Calculated properties

interstitial C at the tetragonal WSi₂(110)/Ti-terminated TiN(111) interface (one impurity atom per 0.71 nm², near-coincidence match of 4:9 surface cells, in-plane rotation 0.2°, misfit accommodated by straining TiN 1.2% and 0.4%) was studied in DFT (r2SCAN) (remark: not checked against measurements; an idealized interface, with no sites tried inside the TiN), where its E_seg at the most stable site, relative to a bulk WSi₂ interstitial site (negative = bound) equals -3.90 eV.
C_i at the tetragonal WSi₂(110)/Ta-terminated WC-type TaN(0001) coincidence-lattice interface (one impurity atom per 0.71 nm², near-coincidence match of 4:9 surface cells, in-plane rotation 0.2°, misfit accommodated by straining TaN 3.1% and 2.3%) was studied in DFT-PBEsol (remark: not checked against measurements; an idealized interface, with no sites tried inside the TaN), where its E_seg at the most stable site, relative to a bulk WSi₂ interstitial site (negative = bound) equals -4.28 eV.
Within DFT (r2SCAN), N interstitial at the (103)[010] symmetric tilt GB in C11b WSi₂ (lowest-energy interstitial site, one solute atom per 1.00 nm²) (remark: not checked against measurements) is found to have an E_seg relative to a bulk WSi₂ interstitial site (negative = bound) of -1.51 eV.